Computed values

HSE06 gives Sn on Hf's site next to W on Hf's site in monoclinic HfO2 [P21/c] (charge -1, spin 1/2, about C1 symmetry, nucleus: W with 7 O at 2.03 to 2.18 Å, part of the defect and with the most spin) (remark: this charge is never the stable one; may be spin-contaminated) a net unpaired spin inside the atomic Voronoi polyhedron of 1.460 electrons, a local s-channel spin population (PAW-sphere projection) of 0.070 electrons, an atomic p spin population ρp (PAW sphere) of 0.005 electrons and a d contribution to the site's PAW-sphere spin magnetisation of 1.392 electrons.